Computed values

HSE06@PBE gives a (010)-oriented surface of monoclinic SnGeO4 [P21/c, monoclinic] (9.4 Å thick layer) a calculated lowest direct bandgap of 3.076 eV.

Measurements on bulk MgF2 (P42/mnm) find an optical gap of 11.8 eV (single crystal, approximate one-photon absorption edge). HSE06+D3(BJ) predicts that a (001)-oriented surface of sellaite (MgF2) (10.7 Å thick layer) has a calculated lowest direct bandgap of 8.053 eV.

GGA-PBE gives the (001) surface of cubic RbBH4 [F-43m] (10.4 Å film) a calculated lowest direct bandgap of 5.597 eV.

r²SCAN+D3(BJ) predicts that trigonal AlGaN2 [P3m1, trigonal] has a calculated lowest direct bandgap of 3.320 eV.